First-principles data

## PtAs2 (space group Pa-3), Rh substituting for Pt, 1 in 8
r²SCAN+rVV10 results
remark: doubtful: it includes the strain energy of another functional's geometry
substitution energy: 0.35 eV

## YSc2N3 (space group P-3m1)
PBE results
remark: doubtful
elastic constant C44: 133.1 GPa
Poisson's ratio (Hill average): 0.200
longitudinal speed of sound in a polycrystal: 8.629 km/s
transverse speed of sound in a polycrystal: 5.283 km/s
elastic Debye temperature: 746.5 K